DFT results

HSE06 predicts that RbPbIrH6 (space group P3m1, No. 156) has a calculated band gap E_g of 2.8 eV. WC gives Mg2Si (space group Fm-3m) (+2% biaxial strain in the (110) plane) a calculated band gap E_g of 0.0 eV. As measured, unstrained Mg2Si (antifluorite, Fm-3m) has a band gap of 0.77 eV (0 K).